formula & space group & case & theory & softest optical mode frequency at q = 0 (negative if unstable) [1/cm] \\
\hline
ZrGa2-type TiAl2 & - & -2% biaxial strain parallel to (100) & EAM (force field) & 193.7 \\
V2AlC MAX phase & - & +4.5% [1-100] uniaxial strain & PET-MAD-S 1.6 (machine-learned potential) & 104.4 \\
AuBiO4 & I-4, no. 82 & - & PBEsol & 120.3 \\
Cd2YSi2 & I4/mmm, no. 139 & - & PET-MAD-S 1.6 (machine-learned potential) & 74.96 \\
Zr2N2Te & P63/mmc, no. 194 & +1% biaxial strain parallel to (0001) & HSE06 & 69.30 \\
Ni2Ag3 & R-3m & on the lattice of Pt2Ag3 & PET-OMat-S (machine-learned potential) & 33.23 \\
AgCu5 & P4/mmm, no. 123 & - & PET-OMAD-S (machine-learned potential) & 80.77 \\
Ag4IClBr2 & I-4, no. 82 & - & PBEsol & 20.00 \\
Rb2ZnH4 & I4/mmm, no. 139 & - & AM05 & -291.3 \\
HBr phase III & Cmc21, no. 36 & at 1 GPa & HSE06+D3 & 48.57 \\
Ti2RuSi2 & Immm, no. 71 & biaxially strained by +1.6% in the (001) plane, cell otherwise fixed & r2SCAN & 146.8 \\
Cs2LiSb & F-43m, no. 216 & - & optB88-vdW & 63.72 \\